DFT results

- W2SSe3 (Pmm2, no. 25): r2SCAN+rVV10 ΔE vs. Pmn21 order 0.384 meV atom⁻¹
- MoPtSe4 (Cmmm, no. 65): PBE crystal density 7.513 g/cm³, mean nearest-neighbour distance 2.519 Å, unit-cell parameter a 8.212 Å, b 8.302 Å, unit cell dimension c 3.936 Å, ⟨d_NN⟩ (Pt site, 6-fold coordination) 2.543 Å
- SrSnSe2 (R-3m, no. 166): PET-MAD-S 1.6 (machine-learned potential) atomic volume 29.4 Å^3/atom
- PZT 50/50 (P4/mmm, no. 123): PET-OMat-S (machine-learned potential) θ_D from elastic constants 448.6 K
- PbVO2Se (P4/mmm): PET-OMat-S (machine-learned potential) atomic volume 16.6 Å^3/atom
- YAl2N3 (P-3m1, no. 164): PBE minimum optical phonon frequency ω_min at the Γ point (imaginary modes negative) 132.7 cm-1
- MnHfSi (P6_3/mmc, no. 194): PBEsol (remark: doubtful) atomic volume 14.5 Å^3/atom
- In2GaAlO6 (R3, no. 146): PBEsol unit-cell parameter a 5.177 Å, unit cell dimension c 14.05 Å, crystal density 6.451 g/cm³, mean nearest-neighbour distance 1.964 Å, shortest O–neighbor distance in the first coordination shell 1.903 Å, distance from O to its farthest first-shell neighbor 2.294 Å
- Ni2PAs (Amm2, no. 38), ordering with Amm2 symmetry, 61% of pairs unlike: MACE-MPA-0 (machine-learned potential) ΔE_f -0.32 eV atom⁻¹
- MgCdSSe (P3m1, no. 156), uniaxial strain ε = +2.4% along [11-20]: PBEsol ε(0) 8.5
- HfMoSe2Te2 (P2/m, no. 10): PBEsol (remark: doubtful: it relaxed to a cell whose proportions differ from the given one's by over 8%) DOS within ~0.2 eV of E_F 0.638 states/eV per atom
- As2TaOsO8 (I-4, no. 82): PBE DOS within ~0.4 eV of E_F 0.235 states/eV per atom, electron spin polarization in an energy window around E_F -26.98 %, highest spin magnetic moment among all atomic sites 0.424 μ_B